DFT results

r2SCAN+rVV10 gives rhombohedral MgSnSb2 in R3m, #160 an elastic shear modulus of 15 GPa and a Young's modulus of 39 GPa.
DFT-r2SCAN predicts that tetragonal Y2CoNi in I4_1md, #109 has a bulk modulus K of 68 GPa.
r2SCAN+rVV10 gives rock-salt PbSe in Fm-3m a bulk modulus K of 55 GPa. In the lab, PbSe (Fm-3m) shows a bulk modulus of 50 GPa.
DFT-r2SCAN predicts that CoBe4Ga in F-43m has a formation energy per atom of -0.2 eV/atom.
DFT-r2SCAN predicts that orthorhombic VNi8Si2 in Immm, #71 has a bulk modulus K of 220 GPa.
r2SCAN+rVV10 predicts that SrCuScTe3 in Cmcm has a density of 5.83 g cm⁻³, an E_hull (compound itself excluded from the hull) of -7 meV per atom and an E_coh of 4.27 eV/atom.
r2SCAN+U gives trigonal MnFeF6 in P-3, #147 a μ₀M (noncollinearity allowed) of 0.34 T and a net magnetic moment per magnetic atom with unconstrained spin directions of 1.73 μB.
DFT-r2SCAN gives Ni2Pd16B3 in C2/m a density of 10.70 g cm⁻³, an E_hull (compound itself excluded from the hull) of 41 meV per atom, an E_coh of 4.61 eV/atom and a N(EF) of 0.36 per eV per atom.